First-principles data

- TiSiO4 (I41/amd): a calculation of effective masses (r2SCAN on HSE06's structure, without spin-orbit coupling) energy of the lowest opposite-spin conduction state above the conduction band minimum 0.00 eV, vertical energy gap from the conduction band edge to the next band up 0.14 eV, smallest separation ΔE_min to the next band for near-edge hole states 0.26 eV, effective hole mass mh* along the direction of smallest mass 1.54 m0, hole effective mass in the heaviest direction 4.21 m0, magnitude of the exchange splitting of the valence band edge 0.00 eV
- hexagonal Al4SiC4: a calculation of effective masses (r2SCAN on HSE06's structure, without spin-orbit coupling) energy of the lowest opposite-spin conduction state above the conduction band minimum 0.00 eV, vertical energy gap from the conduction band edge to the next band up 0.27 eV, smallest separation ΔE_min to the next band for near-edge hole states 0.00 eV, effective hole mass mh* along the direction of smallest mass 1.70 m0, hole effective mass in the heaviest direction 16.91 m0, magnitude of the exchange splitting of the valence band edge 0.00 eV